Calculated properties

1. cuprous bromide in P6_3mc, hexagonal: DFT (PBEsol) hole conductivity effective mass (directional harmonic mean) 0.426 m0, isotropic shear modulus μ (Hill approximation) 12.77 GPa, Young's modulus (Voigt–Reuss–Hill average) 35.52 GPa, elastic constant C11 70.15 GPa, elastic constant C12 46.87 GPa; vs lab value: CuBr (F-43m): hole mass = 1.4 m_e (weighted average)
2. rhombohedral sodium azide, under 7.5 GPa pressure: DFT-LDA hole conductivity effective mass (directional harmonic mean) 1.778 m0
3. zinc(II) oxide, ε_biax = +3.6% in the (0001) plane, all other strains zero: DFT (r2SCAN) hole conductivity effective mass (directional harmonic mean) 0.524 m0; vs lab value: unstrained ZnO (P63mc): hole mass = 0.59 m_e (overall value)
4. zinc(II) selenide, under 0.5 GPa pressure: DFT (PBEsol) hole conductivity effective mass (directional harmonic mean) 0.222 m0; vs lab value: ZnSe (zincblende, F-43m) at ambient pressure: hole mass = 0.6 m_e (300 K)
5. zinc-blende ZnS in F-43m, +3% biaxial strain in the (001) plane, other dimensions held: optB88-vdW hole conductivity effective mass (directional harmonic mean) 0.365 m0, strain energy 15.53 meV/atom, avg. in-plane stress (+ = tension) 4.125 GPa; vs lab value: unstrained ZnS (zincblende, F-43m): hole mass = 0.59 m_e (300 K)
6. antifluorite disodium oxide: DFT (PBEsol) (remark: doubtful) hole conductivity effective mass (directional harmonic mean) 4.733 m0
7. YAlN2 in P3m1, -2% biaxial strain in the (0001) plane: DFT-LDA hole conductivity effective mass (directional harmonic mean) 1.104 m0, strain energy 6.472 meV/atom, avg. in-plane stress (+ = tension) -3.780 GPa
8. hexagonal lanthanum oxysulphide, under 8 GPa pressure: DFT-LDA hole conductivity effective mass (directional harmonic mean) 1.507 m0